rhombohedral ScSbSeTe$_{2}$ (R3m) by DFT (PBE) (remark: doubtful: it includes the strain energy of another functional's geometry) -> enthalpy of formation -0.75 eV per atom
monoclinic Ge$_{2}$SSe (P2$_{1}$/c) by optB88-vdW -> electron band mass 0.31 m_e
orthorhombic cobalt nickel tin oxide (CoNiSnO$_{4}$) (Imma) by r2SCAN meta-GGA -> maximum atom-resolved spin moment 2.630 Bohr magnetons
hexagonal ReVS2Se2 (P-6m2) by DFT (PBEsol) -> near-Fermi-level density of states (DOS, window half-width ≈ 0.2 eV) 0.706 states/eV per atom
cubic platinum lithium silicide (PtLiSi) (F-43m) by AM05 (remark: without LO-TO splitting) -> highest optical phonon frequency at Γ 435 cm-1
hexagonal Sb$_{3}$NTe$_{3}$ (P-62m) by PET-OMat-S (machine-learned potential) -> lowest optical-branch frequency at the BZ center (negative for an imaginary mode) -78.23 cm-1
orthorhombic MoAg intermetallic (Cmmm) by DFT (PBE) -> lowest optical-branch frequency at the BZ center (negative for an imaginary mode) 63.46 cm-1
orthorhombic GeSiO$_{4}$ (Cmmm), +1.5% shear deformation between [001] and [010] by PET-OMAD-S (machine-learned potential) -> strain energy 0.958 meV atom⁻¹, σ$_{shear}$ 2.379 GPa
PbAl2ZrO6 (P4/mmm) by DFT (PBEsol) -> enthalpy of formation -2.58 eV per atom
cubic PtInAl intermetallic (F-43m), (001)-plane biaxial strain: +3.6% by DFT-LDA -> near-Fermi-level density of states (DOS, window half-width ≈ 0.2 eV) 0.387 states/eV per atom, ⟨v$_{F}$⟩ 10.62 10⁵ m/s, strain energy 22.59 meV atom⁻¹, average of the two in-plane principal stresses (tension taken as positive) 5.370 GPa
tetragonal Pt$_{2}$NCl (P-4m2), (001)-plane biaxial strain: -1.6% by DFT (PBE) -> volume per atom 15.5 Å^3/atom
SbPbPO6 (P312) by DFT (PBE) -> volume per atom 13.4 Å^3/atom
InGaPAs (P3m1), +2.25% uniaxial strain along [0001] by DFT (PBEsol) -> volume per atom 24.4 Å^3/atom
tetragonal lithium indium chloride (Li$_{2}$InCl$_{5}$) (I4/m) by DFT (PBE) -> electron band mass 1.03 m_e
tantalum telluride (TaTe$_{2}$), 2D sheet by DFT (PBEsol) -> near-Fermi-level density of states (DOS, window half-width ≈ 0.2 eV) 0.680 states/eV per atom, average in-plane Young's modulus Y$_{2D}$ 61.22 N/m
cubic cerium boride (CeB$_{6}$) (Pm-3m) by DFT (PBEsol) -> maximum atom-resolved spin moment 0.512 Bohr magnetons; vs measured: ordered moment 0.7 μB (CaB6 type, for Ce, 1.3 K)
Bi2FeAlO6 (Pmm2) by r2SCAN+rVV10 (remark: not the ground state) -> magnetic moment per atom 0.50 μB/atom
tetragonal Cu$_{2}$NI (P-4m2) by DFT (PBE) -> enthalpy of formation 0.49 eV per atom
rhombohedral aluminum indium gallium sulfide (Al$_{2}$InGaS$_{6}$) (R3), at 6 gigapascals by DFT (PBEsol) -> volume per atom 17.4 Å^3/atom
C15 CaPd2 (Fd-3m) by PET-OMat-S (machine-learned potential) -> bulk modulus K 90 GPa
hexagonal tungsten molybdenum sulfide (WMoS$_{4}$) (P-6m2) by PBE+D3(BJ) -> a-axis lattice constant 3.151 Å, lattice parameter c 12.10 Å, mass per unit volume 6.509 g/cm³, average nearest-neighbor distance 2.403 Å
monoclinic zirconium palladium selenide (ZrPdSe$_{4}$) (P2/m), -2.4% uniaxial strain parallel to [001] by rev-vdW-DF2 -> near-Fermi-level density of states (DOS, window half-width ≈ 0.2 eV) 0.327 states/eV per atom, strain energy 2.338 meV atom⁻¹, tension-positive uniaxial stress -1.233 GPa
CuBS2 (I-42d), +1% biaxial strain in the (001) plane by MACE-MPA-0 (machine-learned potential) -> volume per atom 14.4 Å^3/atom
hexagonal Ru$_{5}$Pt$_{3}$ intermetallic (P-6m2), (0001)-plane biaxial strain: +1.6% by DFT (PBEsol) -> near-Fermi-level density of states (DOS, window half-width ≈ 0.2 eV) 1.138 states/eV per atom, strain energy 12.24 meV atom⁻¹, average of the two in-plane principal stresses (tension taken as positive) 8.550 GPa
Mg2SSe (R-3m) by MACE-MPA-0 (machine-learned potential) -> modulus of rigidity (Hill average) 45.17 GPa, isotropic Young's modulus in the Voigt–Reuss–Hill (VRH) scheme 111.1 GPa, c$_{11}$ 129.5 GPa, c$_{12}$ 39.11 GPa, c$_{13}$ 37.44 GPa, c$_{33}$ 130.8 GPa
rhombohedral sodium lithium tantalum oxide (NaLiTa$_{2}$O$_{6}$) (R3), (10-10)-plane biaxial strain: -3% by HSE06@PBE -> calculated direct band gap 5.235 eV
hexagonal hafnium zirconium nitride (HfZrN$_{2}$) (P-6m2) by DFT (PBEsol) -> near-Fermi-level density of states (DOS, window half-width ≈ 0.2 eV) 0.260 states/eV per atom, modulus of rigidity (Hill average) 163.9 GPa, isotropic Young's modulus in the Voigt–Reuss–Hill (VRH) scheme 409.4 GPa, c$_{11}$ 523.8 GPa, c$_{12}$ 150.5 GPa, c$_{13}$ 134.3 GPa
monoclinic titanium tantalum vanadium silicide (TiTaVSi$_{6}$) (P2), +3% [010] uniaxial strain, lateral dimensions fixed by r2SCAN meta-GGA -> average nearest-neighbor distance 2.569 Å, shortest Ta–neighbor distance in the first coordination shell 2.638 Å, longest Ta bond length in the first coordination shell 2.724 Å
orthorhombic HfScW$_{2}$Mo$_{2}$ intermetallic (Imm2) by PET-MAD-S 1.6 (machine-learned potential) (remark: without LO-TO splitting) -> highest optical phonon frequency at Γ 307 cm-1
KTi2VF10 (Fdd2) by PBE+U -> maximum atom-resolved spin moment 2.690 Bohr magnetons
cubic RbZnF$_{3}$, (110)-plane biaxial strain: +2% by DFT (PBEsol) -> calculated direct band gap 4.897 eV
cubic TiW intermetallic (Pm-3m) by revPBE -> near-Fermi-level density of states (DOS, window half-width ≈ 0.2 eV) 1.688 states/eV per atom, ⟨v$_{F}$⟩ 4.405 10⁵ m/s